DFT results

Task: estimate the r²SCAN+rVV10 result for TbNpPo4 (space group Imm2).
Answer: average volume per atom 33.5 Å³ per atom